Simulation summary

Calculations on holes in CeHf3O8 in P-1 with HSE06+SOC yield a maximum power factor per unit relaxation time (PF/τ) at 900 K of 18 ×10¹⁰ W/(m K² s).

Calculations on the 193Ir Mössbauer spectrum of Y2NiIr2 in Immm with r²SCAN yield an iridium quadrupole splitting Δ of -5.79 mm/s, an electric field gradient V$_{zz}$ at Ir of -33.2 ×10²¹ V/m² and an Ir quadrupolar asymmetry parameter η$_{Q}$ of 0.92.

With r²SCAN, we obtain for tetragonal Zn$_{2}$IrMo in P4mm an Ir quadrupolar coupling magnitude of 17.6 MHz and a maximum iridium nuclear quadrupole resonance (NQR) frequency of 8.78 MHz.

With r2SCAN with HSE06 band edges, we obtain for Nb on Si's site in 3C-SiC in F-43m (in the growth that favours it most) (remark: further charges may be stable) a formation energy (charge +1, Fermi level at VBM) of 1.76 eV, a formation energy (charge 0, Fermi level at VBM) of 3.84 eV and a formation energy (charge -1, Fermi level at VBM) of 7.01 eV.

Calculations on hexagonal TaSr$_{3}$N$_{3}$ in P6$_{3}$/m with r2SCAN shifted to the HSE06 gap yield an α$_{dir}$(589 nm) of 20 per μm.

With r2SCAN+rVV10, we obtain for orthorhombic LaSe$_{2}$S in Cmcm a T$_{vis}$ of a 10 nm film of 56 %.

Calculations on monoclinic LiLaC$_{2}$O$_{6}$ in C2/c (T/K = 300) with r²SCAN yield a % of heat-carrying phonon scattering from 4ph processes of 6 and a coherence contribution to lattice thermal conductivity in percent of 10.

With r²SCAN, we obtain for rhombohedral Au$_{6}$Pd$_{12}$Ni in R$\bar{3}$ a ⟨q$_{Bader}$⟩(Ni) of 0.49 e, a ⟨q$_{Bader}$⟩(Pd) of 0.01 e and a ⟨q$_{Bader}$⟩(Au) of -0.10 e.

With r2SCAN+SOC, we obtain for tetragonal PaMnRa$_{2}$O$_{6}$ in I4/mmm an anisotropy constant K of 1.63 MJ/m³ and a magnetocrystalline anisotropy energy of 1.6 meV per magnetic atom.

Calculations on orthorhombic CuPtCa$_{2}$ in Amm2 with r²SCAN yield an electric field gradient V$_{zz}$ at Pt of 12.7 ×10²¹ V/m² and a Pt quadrupolar asymmetry parameter η$_{Q}$ of 0.53.

With r2SCAN with HSE06 band edges, we obtain for W replacing Nb in triclinic Nb$_{3}$Sc$_{11}$O$_{24}$ in P1 (under growth conditions most conducive to the defect, on the 1a site at (0.51, 0.32, 0.65)) (remark: further charges may be stable) a formation energy with the Fermi level at midgap of -0.97 eV.

Calculations on orthorhombic PtPd$_{3}$Mn$_{2}$ in Cmmm with r²SCAN yield an electric field gradient V$_{zz}$ at Pt of -3.84 ×10²¹ V/m² and a Pt quadrupolar asymmetry parameter η$_{Q}$ of 0.41.

With r2SCAN+rVV10 with HSE06 band edges, we obtain for Mn replacing Mg in monoclinic InMgCuTe$_{3}$ in Cm (Δμ at the growth limit of lowest defect ΔH$_{f}$) a formation energy (charge +1, Fermi level at VBM) of 0.48 eV and a formation energy (charge 0, Fermi level at VBM) of 0.03 eV.

Calculations on holes in Cu2SiO3 in Imm2 with HSE06+SOC yield a Seebeck coefficient S at T = 600 K and doping concentration 1e+18 cm⁻³ of 827 uV/K, a Seebeck coefficient S at T = 600 K and doping concentration 1e+19 cm⁻³ of 628 uV/K, a Seebeck coefficient S at T = 600 K and doping concentration 1e+20 cm⁻³ of 431 uV/K and a Seebeck coefficient S at T = 600 K and doping concentration 1e+21 cm⁻³ of 238 uV/K.

Calculations on N replacing O complexed with Sr replacing Zr in monoclinic zirconium oxide in P2$_{1}$/c with HSE yield a metastable (3+/4+) thermodynamic transition level above the valence band edge of 0.35 eV, a metastable (3+/4+) thermodynamic transition level below the conduction band edge of 4.94 eV, a metastable (+/2+) thermodynamic transition level above the valence band edge of 2.11 eV, a metastable (+/2+) thermodynamic transition level below the conduction band edge of 3.18 eV, a metastable (2−/−) thermodynamic transition level above the valence band edge of 2.83 eV and a metastable (2−/−) thermodynamic transition level below the conduction band edge of 2.46 eV.

With r2SCAN+U, we obtain for trigonal CsVS$_{2}$O$_{8}$ in P$\bar{3}$ (T/K = 300) a % of heat-carrying phonon scattering from 4ph processes of 12 and a coherence contribution to lattice thermal conductivity in percent of 9.

Calculations on tetragonal Ir$_{2}$Co in I4/mmm with r²SCAN yield an Ir quadrupolar coupling magnitude of 99.4 MHz and a maximum iridium nuclear quadrupole resonance (NQR) frequency of 49.7 MHz.

With r²SCAN, we obtain for Au-197 Moessbauer spectrometry of tetragonal Al$_{3}$AuNi$_{2}$ in P4/mmm a gold quadrupole splitting Δ of 0.38 mm/s, an electric field gradient V$_{zz}$ at Au of 3.59 ×10²¹ V/m² and an Au quadrupolar asymmetry parameter η$_{Q}$ of 0.00.

Calculations on Au-197 Moessbauer spectrometry of monoclinic SnAuLa$_{4}$ in P2$_{1}$/m with r²SCAN yield a gold quadrupole splitting Δ of 3.88 mm/s, an electric field gradient V$_{zz}$ at Au of 36.1 ×10²¹ V/m² and an Au quadrupolar asymmetry parameter η$_{Q}$ of 0.28.

Calculations on Ni replacing Nb in monoclinic fergusonite lutetium orthoniobate (Δμ at the growth limit of lowest defect ΔH$_{f}$) with r2SCAN with HSE06 band edges (remark: further charges may be stable) yield a formation energy (charge -3, Fermi level at VBM) of 10.07 eV.

With r2SCAN+rVV10, we obtain for orthorhombic copper germanium telluride in Imm2 an rms vibrational amplitude of Cu in the a direction at 298 K of 0.124 Å, a square root of the b-axis mean-square displacement of Cu at 298 K of 0.122 Å, a u$_{rms}$ of Cu along c at 298 K of 0.128 Å, an rms vibrational amplitude of Ge in the a direction at 298 K of 0.106 Å, a square root of the b-axis mean-square displacement of Ge at 298 K of 0.101 Å and a u$_{rms}$ of Ge along c at 298 K of 0.106 Å.

With r2SCAN+SOC, we obtain for trigonal MnBiAgCl$_{6}$ in P$\bar{3}$1c an orbital moment of Mn for c-axis magnetisation of 0.005 μB and a Mn orbital magnetic moment (spin quantization axis along [1 $\bar{1}$ 0]) of 0.005 μB.

Calculations on a-Cu$_{7}$Mo$_{3}$ with r²SCAN (remark: a learned potential made the glass) yield an E-modulus of 97.163 GPa.

With r2SCAN+SOC, we obtain for monoclinic VMgSi$_{2}$O$_{6}$ in C2/c a local orbital moment on V with [1 0 0.63] as the spin quantisation axis of -0.025 μB.

With r2SCAN+rVV10 with HSE06 band edges, we obtain for the Bi$_{2}$Te$_{2}$S/ZrS$_{3}$ vdW heterojunction a conduction-band edge of Bi$_{2}$Te$_{2}$S above that of ZrS$_{3}$ of -0.421 eV.

Calculations on monoclinic OsRuCa$_{2}$O$_{6}$ in P2$_{1}$/m with r²SCAN yield an Os quadrupolar coupling magnitude of 177 MHz and a maximum osmium nuclear quadrupole resonance (NQR) frequency of 94.5 MHz.

Calculations on tetragonal Pt$_{4}$Ni$_{5}$Fe$_{4}$ in I4/m with r2SCAN+SOC yield an orbital moment of Fe for c-axis magnetisation of 0.064 μB, an orbital moment of Pt for c-axis magnetisation of 0.084 μB, an orbital magnetic moment of iron with spins along the a axis of 0.063 μB and an orbital magnetic moment of platinum with spins along the a axis of 0.087 μB.

With HSE, we obtain for EuPuF6 in Fm-3m a calculated band gap E$_{g}$ of 0.18 eV.

Calculations on monoclinic Zn$_{2}$AuLa$_{8}$ in C2/m with r²SCAN yield an electric field gradient V$_{zz}$ at Au of -5.84 ×10²¹ V/m², an Au quadrupolar asymmetry parameter η$_{Q}$ of 0.16, an Au quadrupolar coupling magnitude of 77.3 MHz and a maximum gold nuclear quadrupole resonance (NQR) frequency of 38.8 MHz.

With r2SCAN+SOC, we obtain for Ag3InAl2Se6 in I-4 (remark: The undoped crystal's own electrons and holes change the coefficient by 10 μV/K or more up to 10¹⁸ per cm³ at 900 K, and the second set's often at heavier doping and lower temperature too. Those values hang on the gap, and on giving electrons and holes the same relaxation time. r2SCAN usually makes a gap too narrow. HSE06 gives these bands a gap of 1.75 eV) a Seebeck tensor component S$_{aa}$ at 600 K without doping of -855 uV/K and a c-axis Seebeck coefficient α$_{c}$ (undoped, T = 600 K) of -879 uV/K.

With r²SCAN, we obtain for tetragonal CoBa$_{2}$N$_{2}$ in I4/mmm an electron effective mass for density of states calculations of 1.9 m_0, an effective density of states in the conduction band at 300 K of 6.4e+19 per cm³, an energy offset of the next same-spin conduction band of 0.99 eV, an effective hole mass of 8.3 m_0, a hole density-of-states effective mass of 12 m_0 and an effective density of states for holes at T = 300 K of 1e+21 per cm³.

With r²SCAN, we obtain for interstitial Br diffusion in diamond-cubic elemental silicon (1+ charge state) (remark: only the highest hops were relaxed with spin polarisation) an energy barrier for migration in at least the [1 0 0] direction of 1.59 eV.